{"compound": "H-terminated Si(110) with one H per top-layer Si atom", "system": "etch step I(g) → I (on its neighbour Si), with the surface's Si-Si parted (the first reaction of I• near the Si-Si chain bond of (*Si)(*SiH)2SiI), surface area of 1.25 nm² per cell", "method": "r²SCAN+rVV10", "remark": "not checked against measurements; without the halogen atom's spin-orbit coupling", "adsorption energy before reaction (negative if bound) [eV]": -0.49, "reaction energy (from the separated reactants to the product) [eV]": -0.41}
{"compound": "α-quartz SiO2(0001) with 9.7 geminal silanols per nm²", "system": "etch step (*O)2SiF2 + COF2(g) → (*O)SiF3 + *OCOF (COF2 breaking the Si-O back bond), 1.44 nm² cell", "method": "RPBE//r²SCAN+rVV10", "remark": "not checked against measurements", "adsorption energy before reaction (negative if bound) [eV]": 0.03, "reaction energy (from the separated reactants to the product) [eV]": 1.78}